At the DFT-r2SCAN level, an O atom (bonded to 2 Ga and 1 Zn; 3.58 Å from the defect) at an O vacancy holding two H (charge 0; as two H on metals; the missing O was bonded to 2 In, 1 Ga and 1 Zn; nearest metals In at 2.0 Å, Ga at 2.3 Å, In at 2.5 Å, Zn at 2.5 Å and Zn at 3.4 Å) in low-density amorphous InGaZnO$_4$ (4.75 g/cm³) (remark: not checked against measurements; a learned potential made the glass; with the core hole its sign may differ) shows an initial-state O 1s binding-energy shift (relative to its element's mean in the defect-free film) of 0.07 eV and an initial-state O 1s binding-energy shift (relative to the same atom without the defect) of 0.10 eV.